DFT results

With HISS, we obtain for Ge_{i}[0] in CoNbGe2 (P4/nmm, tetragonal) (32-atom supercell) a N(E) within ~0.4 eV of EF of 0.344 states/eV per atom.
Calculations on Pt5Cu3 (R-3m, rhombohedral) with DFT-HSE06 yield a C33 of 347.8 GPa, a C44 of 59.01 GPa and a Poisson's ratio from the Hill-averaged bulk and shear moduli of 0.332.
With vdW-DF3-opt2, we obtain for V_{Ta}[0] in Hf2TaS2Se4 (P3m1, trigonal) (36-atom cell, chemical potentials of the pure elements) (remark: doubtful: it includes the strain energy of another functional's geometry) a formation energy E_f of 3.02 eV.
With r2SCAN+SOC, we obtain for Pd substituting for Ru (next to 8 Al, 2 Co, 1 Ni and 3 Ru) in Ru3CoNi2Al6 (Amm2) (1 in 6) a N(E) within ~0.4 eV of EF of 0.347 states/eV per atom.
With BLYP, we obtain for Zn2ZrTi3O10 (Cm, monoclinic) an average electron effective mass of 2.76 m_0.
Calculations on Rh4PtGa5 (P4/mmm) with r2SCAN+SOC (remark: doubtful: it includes the strain energy of another functional's geometry) yield a ΔEf of -0.66 eV/atom.
With revTPSS, we obtain for Ga substituting for Al (next to 11 Al and 1 Ni) in NiAl8 (I4/mmm) (1 in 24) (remark: doubtful: it includes the strain energy of another functional's geometry) a ΔE_sub of 0.04 eV.
Calculations on Pd substituting for Cu in CoAuCuSn3 (P-3m1) (1 in 6) with r2SCAN-L yield a N(E) within ~0.4 eV of EF of 0.526 states/eV per atom.
With DFT-r2SCAN, we obtain for the (0 1 0) facet of LaNi2Zn5 (Immm, orthorhombic) (t_film = 3.6 Å) a N(E) within ~0.2 eV of EF of 0.322 states/eV per atom.
With mBEEF, we obtain for the (0 1 0) facet of Li2TlCl3 (Immm, orthorhombic) (t_film = 10.2 Å) an electron affinity of 2.64 eV.
With SevenNet-l3i5 (machine-learned potential), we obtain for Cd_{Mg} in MgWPt2 (P4/mmm, tetragonal) (1 of 8 replaced) a ΔE_sub of 0.66 eV.
With DFT-r2SCAN, we obtain for the (1 0 0) facet of Ti5Zn2Al (I4/mmm, tetragonal) (t_film = 4.0 Å) a vacuum work function of 3.79 eV.